Simulation summary

[DD-r²SCANH] YNbO₄ (space group I4₁/amd): calculated lowest direct band-gap energy E_dir = 6.739 eV [experimental value: YNbO4 (C2/c): optical gap 4.3 eV (luminescence excitation spectrum)]
[DFT (PBEsol)] MnCdZn₂ (space group I4/mmm): bulk modulus B0 = 92 GPa
[RPA@r²SCAN] Li₅HF₄ (space group R-3m): formation energy per atom = -2.62 eV atom⁻¹
[PET-OMat-S (machine-learned potential)] LaMnSb₂ (space group P4/nmm): cell volume per atom = 26.1 Å^3/atom